We ran a mean-field microkinetic model on optB88-vdW//rev-vdW-DF2 (worse than guessing on published processes) on thermal Rh ALD on Rh(211) using Rh(EtCp)(chd) and HCOOH (doses: 10 Pa for 2 s then 100 Pa for 10 s, with 5 s purges, chd: 1,3-cyclohexadiene) (remark: this model missed its lab check; every site acts as a step edge in the model; the precursor already loosens a ligand as it lands; the model has no sink for the precursor's carbon, so any that stays limits growth) and found that its low-temperature edge of the ALD window for temperatures scanned from 50 to 400 °C is 350 °C. When a freestanding NW (wire axis ∥ [2-1-10], D = 0.64 nm) of hexagonal Re [P63/mmc, No. 194] (periodic cell containing 6 atoms) is calculated with r²SCAN, the average bond length change upon relaxation from the ideal cut is -2.7 % and the maximum transverse internuclear separation d_max in the wire is 4.8 angstrom. When a W atom (in F5W; bonded to 5 F, and to O of the surface) of the adsorbed product of the step O-H* + WF6 → O-WF5* + HF on AlN(10-10), with one OH on each top Al and one H on each top N (coverage 1.08 per nm²) is calculated with HSE06 ΔSCF on r²SCAN+rVV10 geometries (remark: not checked against measurements; the surface is metastable, as it has a lower form; the product may have lower forms; less sure, as electrons probably drifted into a level that the hole pulls down; less sure for a transition metal in a compound), the W 4f7/2 core-level shift with respect to W bound to 6 F atoms in gaseous WF6 is -3.23 eV. We ran TASK on a Ge vacancy near the interface of SiO2 on Si0.75Ge0.25(110) strained to Si (4.6 Å into the Si0.75Ge0.25 from interface 2, at a site bonded to 4 Si) (remark: one site in one model; shallow levels aren't counted; the defect moves or rebonds away from this site) and found that its equilibrium charge state with E_F = E_VBM of Si0.75Ge0.25 is 1 e and its stable charge q at the Si0.75Ge0.25 conduction-band edge Fermi level position is -2 e. We ran CCSD(T)//ωB97X-D3(BJ) on the gas-phase ion-pair formation e⁻ + Si(SiMe3)Cl3 → Si(SiMe3)Cl2⁺ + Cl⁻ + e⁻ (remark: not checked against measurements) and found that its thermochemical threshold E_th(0 K) is 7.86 eV. When the band of the Hf-Cl stretch of Cl bonded to Hf (one mode per cell) at the reacting site after the step HfCl4 → HfCl3* + Cl* on bare GaN(10-10) (A_cell = 1.0 nm²) is calculated with rev-vdW-DF2 (remark: not checked against measurements; the product may have lower forms; less sure, as it couples to atoms that were held), the out-of-plane IR intensity per cell is 19 km/mol. When the recoil ejection of ZrF from the surface of fluorinated monoclinic ZrO2(-111), with 18.0 F per nm² (kick along the outward normal to the group ZrF as a whole with ligands that it shared with its neighbours, which has 3 Zr-O, 3 Zr-F and 1 F-Zr bonds to the surface and whose Zr lies 2.30 Å below the highest atom, 1.33 nm² cell at 0 K) is calculated with r²SCAN molecular dynamics (remark: not checked against measurements), the estimated outward translational kinetic energy of emitted ZrF2O far from the surface, given a recoil of 19.62 eV is 3.06 eV and the estimated outward translational kinetic energy of emitted ZrF2O far from the surface, given a recoil of 26.38 eV is 7.56 eV. We ran rev-vdW-DF2 on adsorbed CH3NCH2 on Co/Si-terminated CoSi2(110) and found that its nearest-neighbour C_ads–Si_surf distance is 1.93 angstrom, its nearest-neighbour N_ads–Si_surf distance is 1.74 angstrom, its longest intra-adsorbate C-H bond length is 1.11 angstrom and its longest intra-adsorbate C-N bond length is 1.46 angstrom.